CaIrF6 in R-3 by DFT-r2SCAN (remark: the magnetic order is undecided) -> net magnetic moment 0.12 μB per atom
AgBe2GaSe4 in I-42m by DFT-r2SCAN -> net magnetic moment 0.00 μB per atom
SiAs₂ in Pnma, #62 by r2SCAN+D4 -> net magnetic moment 0.00 μB per atom
iron gallium germanide (Fe₅GaGe₂) in Cmcm, #63 by DFT-r2SCAN (remark: the magnetic order is undecided) -> net magnetic moment 0.99 μB per atom
BiSc3Te2 in Immm by r2SCAN+D4 -> net magnetic moment 0.00 μB per atom
hafnium titanium oxide (HfTi₂O) in C2/c, #15 by DFT-r2SCAN -> net magnetic moment 0.00 μB per atom
calcium molybdenum oxide (Ca₃MoO₆) in P2₁/c, #14 by DFT-HSE06 -> net magnetic moment 0.00 μB per atom
A-site-ordered perovskite PrCu₃Mn₄O₁₂ by DFT-r2SCAN (remark: 4f moments left out; the magnetic order is undecided) -> net magnetic moment 0.50 μB per atom
Hf6Co16Si7 in Fm-3m by DFT-r2SCAN -> net magnetic moment 0.00 μB per atom
aluminum selenide (Al₅Se₈) in F4̄3m, #216 by r2SCAN+rVV10 -> net magnetic moment 0.00 μB per atom
indium oxide (In₃O₄) in Fd3̄m, #227 by DFT-r2SCAN -> net magnetic moment 0.00 μB per atom
bismuth telluride (Bi₂Te₃) in C2/m, #12 by r2SCAN+rVV10 -> net magnetic moment 0.00 μB per atom
KOH in P2₁/c, #14 by optB86b-vdW -> net magnetic moment 0.00 μB per atom
CrSb3(PO4)6 in R3 by r2SCAN+U (remark: the magnetic order is undecided) -> net magnetic moment 0.09 μB per atom
strontium niobium oxide (Sr₆Nb₂O₁₁) in P1, #1 by DFT-HSE06 -> net magnetic moment 0.00 μB per atom
Ho-Cu-Ga compound Ho₃Cu₂Ga₄ in P3m1, #156 by DFT-r2SCAN (remark: 4f moments left out) -> net magnetic moment 0.00 μB per atom
niobium vanadium boride (Nb₂VB₆) in P6/mmm, #191 by DFT-r2SCAN -> net magnetic moment 0.00 μB per atom
ZnAlPSe in Pmm2 by DFT-r2SCAN -> net magnetic moment 0.00 μB per atom
barium zirconium titanium oxide (Ba₄ZrTi₃O₁₂) in I4mm, #107 by DFT-HSE06 -> net magnetic moment 0.00 μB per atom
calcium hafnium oxide (Ca₂HfO₄) in C2/m, #12 by DFT-r2SCAN -> net magnetic moment 0.00 μB per atom
V-W compound V₃W in Fm3̄m, #225 by DFT-r2SCAN -> net magnetic moment 0.00 μB per atom
lithium nickel cobalt fluoride (LiNiCoF₆) in P4₂nm, #102 by r2SCAN+U -> net magnetic moment 0.00 μB per atom
strontium copper arsenide (SrCuAs) in P6₃/mmc, #194 by DFT-HSE06 -> net magnetic moment 0.00 μB per atom
barium copper germanide (BaCu₂Ge) in R3̄m, #166 by DFT-r2SCAN -> net magnetic moment 0.00 μB per atom